DFT results

At the r2SCAN+rVV10 level, an antipolar o-Hf0.5Zr0.5O2 (010) film (Pbca, freestanding, 6 cation layers thick) (planes indexed in a 10.0 × 5.2 × 5.1 Å lattice, alternating hafnium and zirconium planes, NH replacing oxygen at 2 site(s) per 51 Å² on each face) (remark: not checked against measurements; sensitive to the arrangement of H) shows a ⟨d_M–O⟩ for μ_3-O at the higher-E_vac surface of 2.09 Å, an average Bader charge of O bonded to 3 cations at the surface with the higher vacuum level of -1.32 e, a ⟨d_M–O⟩ for μ_4-O at the higher-E_vac surface of 2.26 Å and an average Bader charge of O bonded to 4 cations at the surface with the higher vacuum level of -1.38 e.
According to GGA-PBEsol, HfN in Fm-3m (under uniaxial tension along [111], all other stress components relaxed) (remark: past the first instability in r2SCAN) has a true tensile stress at 50% strain of 92.9 GPa.
At the harmonic transition-state theory on RPBE//rev-vdW-DF2 level, the reaction Mo((CH3)3CNH)((CH3)3CN)N* → Mo((CH3)3CN)N* + (CH3)3CNH* on Mo/N-terminated β-Mo2N(001) (remark: the program warned about an electronic state) shows a log10(k_rev/s⁻¹) at 300 °C, per site at unit coverages of 9.5.
According to PBE0-D3(BJ)//ωB97X-D3(BJ), the gas-phase abstraction Ru(dmbd)(CO)3 + O → Ru(CH3C(CH2)C(CH2)CH2)(CO)3 + OH (dmbd: 2,3-dimethylbutadiene) (remark: the same calculation in ωB97M-V missed its lab check on transition metals' reaction enthalpies) has a Δ_rH(298 K) of -47.1 kJ mol⁻¹.
At the rev-vdW-DF2 level, an ordered monolayer of the thiol C11H24S (R-SH → RS* + ½ H2, R = undecyl) on pristine RuAl(110) (molecular coverage 3.99 nm⁻², 1 per periodic cell) (remark: this kind of calculation missed its lab check; r2SCAN+rVV10's magnetism here may be an artefact; such tilts were far too large) shows a tilt angle of the tails relative to the surface normal of 45 deg.
According to harmonic transition-state theory on rev-vdW-DF2, the reaction Al(N(CH3)2)3* → Al(N(CH3)2)2* + N(CH3)2* on Al/Sc-terminated Al3Sc(111) precovered with 3.4 N(CH3)2 per nm² (slab cell with a surface area of 2.03 nm²) (remark: this method missed its lab check on clean surfaces' barriers; the layer rearranges into a higher form than its reference, and a lower one may exist; any barrier to entering the layer is left out; may be too fast, as any rise to the separated fragments isn't counted) has a log10 of the reactive uptake coefficient at 300 °C, excluding site blocking by the layer of -7.6.
According to r2SCAN+rVV10, the reaction CH3* + H* → CH4(g) (recombinative desorption) at an adatom and the nearest rest atom (Ge-CH3 and Ge-H) on Ge(111)-2×2 adatom surface, otherwise clean (in-plane supercell area 1.66 nm²) has a zero-point vibrational energy correction to the barrier height of -0.09 eV and a ΔZPE of reaction (to separated products) of 0.02 eV.
At the r2SCAN+rVV10 level, monoclinic ZrO2 (P21/c) alloyed with Sc and V at 6.25% and 6.25% of the metal sites, respectively (zero stress, one Zr28Sc2V2O64 special quasirandom structure (SQS)) (remark: not checked against measurements) shows an E − E_Pca2_1 of -27.9 meV per formula unit.